Computed values

formula & space group & theory & result \\
\hline
BaLiCuSi & R3m & DFT (PBEsol) & lowest zone-center optical phonon frequency (negative if imaginary) 75.47 1/cm; basal-plane resistivity due to electron-phonon scattering at 300 K 29.49 uOhm cm; phonon-limited resistivity along the c axis at 300 K 92.86 uOhm cm; total EPC strength λ 0.403; electron mean free path λ (300 K) 6.635 nm \\
SrCa4CdS6 & No. 12 & PET-OMAD-S (machine-learned potential) & lowest zone-center optical phonon frequency (negative if imaginary) 64.98 1/cm \\
WAu6Sn & No. 123 & DFT (PBEsol) & lowest zone-center optical phonon frequency (negative if imaginary) 33.81 1/cm \\
zirconium carbosulfide (Zr2CS) & No. 160 & PET-OMat-S (machine-learned potential) & lowest zone-center optical phonon frequency (negative if imaginary) 184.1 1/cm \\